DFT results

ωB97X-D3(BJ) predicts that gaseous In(CH3N(CH3)NH)Cl2 has an electric dipole magnitude of 3.44 D. ωB97M-V without VV10//ωB97X-D3(BJ) predicts that gaseous Co(MeCp)(C4H6) (name: (butadiene)(methylcyclopentadienyl)cobalt) has a permanent dipole moment (PDM) of 1.03 D.